Calculated properties

[HISS] AgGaSiSe₄ in I-4: theoretical min. direct gap = 3.338 eV
[PBE0] In6WO12 in R-3, -3.6% uniaxial strain along [0001], other dimensions held: theoretical min. direct gap = 4.706 eV
[HSE06+D3(BJ)] YLu₂F₃Br₆ in C2/m: theoretical min. direct gap = 4.989 eV
[HSEsol] Sc2InAl2N5 in I4mm: theoretical min. direct gap = 1.810 eV, directional harmonic mean hole mass ⟨1/mh*⟩⁻¹ = 0.505 m₀
[GW (G₀W₀@r²SCAN)] CaSnTe2 in R-3m: theoretical min. direct gap = 1.644 eV
[HSE06] Ga₆N₅P in P31m: theoretical min. direct gap = 2.484 eV, directional harmonic mean hole mass ⟨1/mh*⟩⁻¹ = 0.470 m₀
[PBEsol] NaCdPS₄ in I-4: theoretical min. direct gap = 3.147 eV
[HSE06] InGa₃P₂As₂ in P3m1, external pressure of 1 GPa: theoretical min. direct gap = 1.386 eV
[r²SCAN+rVV10] BeTe in P-3m1: theoretical min. direct gap = 2.980 eV; vs measured: BeTe (zinc blende, F-43m): smallest direct gap 4.1 eV (300 K, optical reflection)
[HSE06] LaSH in P-6m2: theoretical min. direct gap = 3.447 eV
[DD-r²SCANH] ordered Ga₀.₈In₀.₂As in I-4m2: theoretical min. direct gap = 0.957 eV; vs measured: Ga0.8In0.2As (alloy, F-43m): band gap 1.13 eV (film, 300 K, direct, epitaxial single crystal on (100) GaAs, n = 1e17 to 1e18 cm-3, electroreflectance)
[DD-r²SCANH] 4H-ZnS: theoretical min. direct gap = 3.772 eV; vs measured: band gap 3.85 eV (4H)
[GW (G₀W₀@PBE)] YSeCl in F-43m, on the lattice of LaSeCl: theoretical min. direct gap = 3.824 eV, median energy of optical transitions = 6.577 eV
[GW (G₀W₀@HSE06)] GaAl₅P₆ in P-4m2, external pressure of 1 GPa: theoretical min. direct gap = 2.459 eV
[r²SCAN+D3(BJ)-ATM] Fr2ScInI6 in Fm-3m, on the lattice of Fr2YInI6: theoretical min. direct gap = 2.270 eV
[PBEsol] In₂AlGaAs₂Sb₂ in Pm, lattice fixed to that of In₂AlGaP₂Sb₂ (remark: doubtful: the gap is so narrow that the bands may be crossed or inverted): theoretical min. direct gap = 0.057 eV